DFT results

Within DFT (r2SCAN), Ca2Si5N8 [Cc] is found to have a compression modulus of 175 GPa.